{"formula": "Cu", "sg": "Fm-3m, cubic", "case": "ordered Si-for-Cu substitution (1 per 16 Cu sites), neutral Cu15Si cell of space group Im-3m, uniaxial tension along [110], other stress components relaxed", "xc": "r2SCAN", "distance between the Cu-Si neighbours that the load stretches most (at 0% tensile strain) [Å]": 2.522, "distance between the Cu-Si neighbours that the load stretches most (at 1% tensile strain) [Å]": 2.549, "distance between the Cu-Si neighbours that the load stretches most (at 2.5% tensile strain) [Å]": 2.590, "distance between the Cu-Si neighbours that the load stretches most (at 5% tensile strain) [Å]": 2.659, "distance between the Cu-Si neighbours that the load stretches most (at 6.2% tensile strain) [Å]": 2.693, "distance between the Cu-Si neighbours that the load stretches most (at 6.9% tensile strain) [Å]": 2.714}